DFT results

| Formula | Case | Theory | Remark | Result |
|---|---|---|---|---|
| reaction Ru(C6H6)(chd)* → Ru(cyclo[CCHCHCHCHCH])(chd)* + H* on Ru(0001) precovered with 2.5 CN per nm² | 1.59 nm² cell, chd: 1,3-cyclohexadiene | rev-vdW-DF2 | this method puts whole depositions too far uphill | ΔE_rxn (species adsorbed separately) -2.83 eV |
| reaction H2* → 2 H* on Ni-terminated δ-Ni2Si(100) (axes b < a < c) | - | optB88-vdW//rev-vdW-DF2 | not checked against measurements | ΔE_rxn (species adsorbed separately) 0.09 eV |
| Mo(C₂H₅)I₃* dissociation into MoI₃* and C₂H₅* on Mo(110) | - | rev-vdW-DF2 | this method puts whole depositions too far uphill; a bond is so stretched that an adsorbate may be little more than its pieces | ΔE_rxn (species adsorbed separately) -0.46 eV |
| wurtzite CoO(0001) with 5.7 bridging OH per nm² (a model of cobalt's native oxide) | reaction Mo(NMe2)4 → Mo(NMe2)3* + NMe2* (with further changes of bonds; Mo(NMe2)4 = tetrakis(dimethylamido)molybdenum), 1.40 nm² cell | optB88-vdW//r²SCAN+rVV10 | not checked against measurements; other bonds change too; this method nearly closes the oxide's gap | reaction energy with the products still adsorbed, referenced to the separated reactants -2.87 eV |
| amorphous SiO₂ surface with an OH density of 4.1 nm⁻² | reaction [C2H2N3]* + HfCp(NMe2)3 → NMe2* + [C2H2N3]Hf(C5H5)(NMe2)2 (HfCp(NMe2)3 = (cyclopentadienyl)tris(dimethylamido)hafnium) at a full inhibitor layer of 1,2,4-triazole (bound by triazole + OH* → C2H2N3* + H2O; 3.4 per nm²), lateral cell area: 1.45 nm² | optB88-vdW//r²SCAN+rVV10 | not checked against measurements; one patch of a glass that a learned potential made; the separated products may be too high; the slab has a lower form | ΔEr for non-interacting reactants going to non-interacting products -0.67 eV |
| reaction Pt(CH3)(cod)* → Pt(CH3)* + cod* on Si-terminated PtSi(011) (axes b < a < c) | cod: 1,5-cyclooctadiene | r²SCAN+rVV10//rev-vdW-DF2 | this method puts whole depositions too far uphill | ΔE_rxn (species adsorbed separately) -0.35 eV |
| the reaction Al(CH3)* + H* → Al* + CH4* on Cu(111) | - | r²SCAN+rVV10//rev-vdW-DF2 | this method puts whole depositions too far uphill | ΔE_rxn (species adsorbed separately) 0.66 eV |
| the reaction RuH* → Ru* + H* on Ru/Si-terminated CsCl-type RuSi(110) | - | r²SCAN+rVV10//rev-vdW-DF2 | this method puts whole depositions too far uphill | ΔE_rxn (species adsorbed separately) 0.07 eV |
| unpassivated (100) surface of germanium with p(2×2)-ordered asymmetric dimers | etch step XeF2(g) → 2 F (each on 1 Ge) + Xe (near the surface, with no covalent bond to it) (XeF2 breaking its Xe-F bond), periodic slab with a lateral area of 1.28 nm² | HSE06-D3(BJ)//r²SCAN+rVV10 | not checked against measurements | E(product) − E(separated reactants) -6.10 eV |
| amorphous SiBCN network in which 8% of the atoms are hydrogen (simulation cell Si₂₈B₂₄N₅₄C₈H₁₀) | reaction B-C + HF → B-F + H-C of one molecule with one B-C bond, local environment of one bond selected as typical: 1.78 Å long, 3 N and 1 C on the attacked B, 3 B and 1 Si on the outgoing C, whose other bonds lie at 81°, 94° and 122° to it | PBE0-D3(BJ) on r²SCAN+rVV10 geometries | the same calculation in r2SCAN+rVV10 missed its lab check on reaction energies; the glass is a bond-switching model; this glass's gap and easiest reactions may be those of defects; the molecule splits at another bond first | ΔE_rxn (vs. free molecule + empty glass, negative = favourable) -0.13 eV |
| elementary step SiBr₂I* + * → SiBr₂* + I* on Mo₃Si(110) with Si termination | - | optB88-vdW//rev-vdW-DF2 | not checked against measurements | ΔE_rxn (species adsorbed separately) 0.04 eV |
| amorphous Si₃N₄, surface groups: 4.3 NH₂/nm² + 4.3 NH/nm² | reaction [CH3O3S]* + HfCl4 → Cl* + [CH3O3S]HfCl3 at a full inhibitor layer of methanesulfonic acid (bound by MeSO3H + NH2* → CH3SO3* + NH3; 3.4 per nm²), lateral cell area: 1.16 nm² | rev-vdW-DF2//r²SCAN+rVV10 | not checked against measurements; its edge-sharing tetrahedra may be unusually reactive; one patch of a glass that a learned potential made; the slab has a lower form | reaction energy with the products still adsorbed, referenced to the separated reactants -0.37 eV; ΔEr for non-interacting reactants going to non-interacting products 0.40 eV |
| Y₂Si₂O₇ (amorphous) | reaction Y-O + H2O → Y-OH + H-O of one molecule with one Y-O bond, one typical site with d(Y–O) = 2.31 Å, CN(attacked Y) = 7 O, CN(leaving O) = 1 Si + 2 Y, angles at O = 87° and 127° to this bond | r²SCAN on r²SCAN+rVV10 geometries | the same calculation in r2SCAN+rVV10 missed its lab check on reaction energies; a learned potential made the glass; other bonds change too; the search is unsure in glasses with a metal; the attacked bond doesn't fully break | ΔE_rxn (vs. free molecule + empty glass, negative = favourable) 0.25 eV |
| borophosphosilicate glass with three B and two P to 14 Si (modelled as Si28B6P4O75) | reaction Si-O + NH3 → Si-NH2 + H-O of one molecule with one Si-O bond, lowest found in a search over such bonds | r²SCAN+rVV10 | this method missed its lab check on reaction energies; the glass is a bond-switching model | ΔE_rxn (vs. free molecule + empty glass, negative = favourable) -0.25 eV |
| clean (110) facet of W | reaction OctSH → C8H17S* + H* (by S-H scission; OctSH = 1-octanethiol), lateral cell area: 1.48 nm² | rev-vdW-DF2//r²SCAN+rVV10 | not checked against measurements | reaction energy with the products still adsorbed, referenced to the separated reactants -3.70 eV |
| CHCH₂CH₂C* dissociation to CCH₂CH₂C* + H* at the (111) surface of iridium | - | RPBE//rev-vdW-DF2 | not checked against measurements | ΔE_rxn (species adsorbed separately) -0.59 eV |
| the reaction CH3NH* → CH2NH* + H* on Si/Ti-terminated C54-TiSi2(131) (axes a < b < c) | - | r²SCAN+rVV10//rev-vdW-DF2 | not checked against measurements | ΔE_rxn (species adsorbed separately) 0.16 eV |
| the reaction TaBr5* + SiI3* → TaBr4* + SiBrI3* on Si-terminated TaSi2(10-12) | - | rev-vdW-DF2 | this method puts whole depositions too far uphill | ΔE_rxn (species adsorbed separately) 0.69 eV |
| the reaction H2* → 2 H* on Pt(111) | - | optB88-vdW//rev-vdW-DF2 | not checked against measurements | ΔE_rxn (species adsorbed separately) -0.69 eV |
| otherwise adsorbate-free GaN(10-10) surface | reaction CH3* + H* → CH4(g) (recombinative desorption) at two bonded surface atoms (Ga-CH3 and N-H), 1.32 nm² slab cell | r²SCAN+rVV10 | not checked against measurements | ΔE to the non-interacting products (reaction energy) 1.66 eV; energy of reaction to the adsorbed products (desorption not included) 1.39 eV; ΔE_des of the gaseous product 0.27 eV |
| organosilicate glass (SiCOH) with CH2 as a quarter of its bridges (modelled as Si32C16O48H32) | reaction Si-C + H2 → Si-H + H-C of one molecule with one Si-C bond, lowest found in a search over such bonds | r²SCAN+rVV10 | this method missed its lab check on reaction energies; the glass is a bond-switching model | ΔE_rxn (vs. free molecule + empty glass, negative = favourable) -0.14 eV |
| SiCl₂I(ads) → SiCl₂(ads) + I(ads) on Si-terminated RhSi(011) (MnP type, axes b < a < c) | - | optB88-vdW//rev-vdW-DF2 | not checked against measurements | ΔE_rxn (species adsorbed separately) -0.51 eV |
| Si(100)-(2×1) with H-Si-Si-H surface dimers (one H per dimer atom) | reaction MoO2Br2 → MoOBr2(H)* + O* (in which its Mo-O bond parts, with what it took from the surface in brackets), lateral cell area: 1.18 nm² | r²SCAN+rVV10 | not checked against measurements | reaction energy with the products still adsorbed, referenced to the separated reactants -1.42 eV |
| fragmentation of adsorbed SiFN(CH₃)₂ into N(CH₃)₂ and SiF adspecies on Si-terminated t-WSi₂(112) | - | rev-vdW-DF2 | not checked against measurements; the surface itself rearranges | ΔE_rxn (species adsorbed separately) 0.04 eV |
| fragmentation of adsorbed AlH(CH₃O) into AlH and CH₃O adspecies on Al-terminated Al₃Ta(110) | - | r²SCAN+rVV10//rev-vdW-DF2 | this method puts whole depositions too far uphill | ΔE_rxn (species adsorbed separately) 0.78 eV |
| Mo(OH)Cl₂* → Mo(OH)Cl* + Cl* on the Mo/N-terminated β-Mo₂N(001) surface | - | optB88-vdW//rev-vdW-DF2 | this method puts whole depositions too far uphill | ΔE_rxn (species adsorbed separately) -0.21 eV |
| the reaction CH4* → CH3* + H* on Ni(111) | - | optB88-vdW//rev-vdW-DF2 | not checked against measurements | ΔE_rxn (species adsorbed separately) 0.02 eV |
| CH₃CH(CH₃)NCH₂* → CH₃CH(CH₃)NCH* + H* on Al/Co-terminated CoAl(110) | - | RPBE//rev-vdW-DF2 | not checked against measurements | ΔE_rxn (species adsorbed separately) -0.55 eV |
| CH₂CHCHCH₂* dissociation to CH₂CHCCH₂* + H* at the (111) surface of rhodium | - | RPBE//rev-vdW-DF2 | not checked against measurements | ΔE_rxn (species adsorbed separately) 0.10 eV |
| reaction iPr-amd* → CH3CH(CH2)NC(CH3)NCH(CH3)CH3* + H* on Al/Ni-terminated NiAl(110) | iPr-amd: N,N'-diisopropylacetamidinate | RPBE//rev-vdW-DF2 | not checked against measurements | ΔE_rxn (species adsorbed separately) 0.64 eV |
| clean TiN(100) | reaction Mo(C6H6)2 → C12H11Mo* + H* (by C-H scission, with the H going to the surface's N), lateral cell area: 1.16 nm² | r²SCAN+rVV10 | not checked against measurements; a structure isn't fully relaxed | reaction energy with the products still adsorbed, referenced to the separated reactants -0.07 eV |
| amorphous HfO₂ surface with an OH density of 6.7 nm⁻² | reaction O-H* + Hf(MeCp)2Me(OMe) → O-Hf(MeCp)2(OMe)* + CH4 (Hf(MeCp)2Me(OMe) = methoxo(methyl)bis(methylcyclopentadienyl)hafnium) at a full inhibitor layer of butylphosphonic acid (bound by BuPO3H2 + OH* → PC4H10O3* + H2O; 3.3 per nm²), lateral cell area: 1.19 nm² | r²SCAN+rVV10 | not checked against measurements; a spectator ligand has slipped on or left its metal; one patch of a glass that a learned potential made; the separated products may be too high | ΔEr for non-interacting reactants going to non-interacting products -0.18 eV |